Simulation summary

We ran rev-vdW-DF2 on PtReSe2Te2 in Pm and found that its volume is 23.0 Å³ per atom.